Simulation summary

We ran r2SCAN+SOC on monoclinic CuNbO3 [P21/c] (remark: The undoped crystal's own electrons and holes change the coefficient by 10 μV/K or more up to 10¹⁸ per cm³ at 600 K and up to 10²⁰ at 900 K, and the second set's often at heavier doping and lower temperature too. Those values, of which some even have their sign reversed, hang on the gap, and on giving electrons and holes the same relaxation time. r2SCAN usually makes a gap too narrow. HSE06 gives these bands a gap of 1.80 eV) and found that its Seebeck coefficient α at 600 K without doping is -500 μV K⁻¹ and its Seebeck coefficient α at 900 K without doping is -429 μV K⁻¹.
When free holes in rhombohedral Sr2O(CN2) [R-3m] is calculated with HSE06+SOC, the maximum power factor per unit relaxation time (PF/τ) at room temperature is 17 ×10¹⁰ W/(m K² s), the maximum power factor per unit relaxation time (PF/τ) at 600 K is 36 ×10¹⁰ W/(m K² s) and the maximum power factor per unit relaxation time (PF/τ) at 900 K is 42 ×10¹⁰ W/(m K² s).